DFT results

HF-covered hydroxylated monoclinic HfO2(-111) (terminal OH 2.3 nm⁻², bridging OH 2.3 nm⁻², HF 3.1 nm⁻²) (1.31 nm² cell) was studied in r2SCAN+rVV10, where its highest occupied level of the slab's upper half (relative to vacuum) equals -7.19 eV and its lowest unoccupied level of the slab's upper half (relative to vacuum) equals -2.14 eV.

TiN(111) with 1 ML NH on the next N sites and adsorbed SiF2 (coverage 1.08 per nm², intact) was studied in r2SCAN+rVV10 (remark: an idealized termination), where its net Bader charge on the adsorbate equals 1.52 e and its work function change on adsorption equals 0.65 eV.

amorphous Ru50Ti50 (without spin, neighbours within 0.45 Å of the summed covalent radii) was studied in DFT (r2SCAN) (remark: a learned potential made the glass), where its mean number of Ru neighbours of Ru equals 5.35, its mean number of Ti neighbours of Ru equals 7.16, its mean number of Ru neighbours of Ti equals 7.16 and its mean number of Ti neighbours of Ti equals 6.56.

Within r2SCAN-D4/SMD//B3LYP-D4, the aqueous reaction HBr + In(OH)2(OIn(OH)2(H2O))(H2O) → InBr(OH)2(H2O) + In(OH)3(H2O) (undissociated molecules at 1 mol/L in pure water, no explicit solvent) (remark: checked against only a few measurements) is found to have a Gibbs energy of reaction at 25 °C of -66.1 kJ/mol.

the Σ3 (111)[1-10] symmetric tilt grain boundary in fcc Ag was studied in DFT (r2SCAN), where its shortest Ag-Ag distance equals 2.90 Å.

Within transition-state theory with Eckart tunneling on PW6B95-D3(BJ)//ωB97X-D3(BJ), the gas-phase reaction MoO2Br2 + cyclo[NHSiH2NHSiH2] → MoO2(cyclo[NSiH2NHSiH2])Br + HBr (second reactant: a molecular model of a silazane ring of two Si; surface modeled: silicon nitride) (remark: not checked against measurements; a structure keeps a stray imaginary mode) is found to have a log10 of the rate constant in cm³ molecule⁻¹ s⁻¹ (100 °C, high-pressure limit) of -22.3, a log10 of the rate constant in cm³ molecule⁻¹ s⁻¹ (200 °C, high-pressure limit) of -20.8, a log10 of the rate constant in cm³ molecule⁻¹ s⁻¹ (300 °C, high-pressure limit) of -19.8 and a log10 of the rate constant in cm³ molecule⁻¹ s⁻¹ (400 °C, high-pressure limit) of -19.0.

Within B2GP-PLYP-D3(BJ)//ωB97X-D3(BJ), the gas-phase dissociative ionization e⁻ + TiCl(OMe) → Ti(OMe) + Cl⁺ + 2 e⁻ (remark: not checked against measurements; a ground state's spin is unsure) is found to have a thermochemical threshold energy at 0 K of 18.27 eV.

H bound to the Nb vacancy in NbC (#225) (H next to 1 C) was studied in PBEsol on rescaled r2SCAN geometries (remark: not checked against measurements), where its binding energy of interstitial H to the vacancy (positive if they attract, without zero-point energy) equals 1.98 eV and its binding energy of interstitial H to the vacancy (positive if they attract, with zero-point energy from r2SCAN) equals 2.02 eV.